Ba2Mn2FeCoP4 [C222], at 3 GPa / r2SCAN / cell parameter a 5.359 Å / lattice constant b 12.14 Å / unit cell dimension c 5.360 Å / mass density 5.933 g/cc / mean nearest-neighbour distance 2.407 Å / shortest bond length from Co to its first coordination sphere 2.197 Å
silver tantalate (AgTaO3) [C2/m, No. 12], (010)-plane biaxial strain: -0.8% / r2SCAN / cell parameter a 9.447 Å / lattice constant b 8.417 Å / unit cell dimension c 7.157 Å / mass density 7.882 g/cc / mean nearest-neighbour distance 1.954 Å / shortest bond length from O to its first coordination sphere 1.807 Å; vs experiment: unstrained AgTaO3 (perovskite type): density = 9.244 g/cm³ (X-ray cell volume)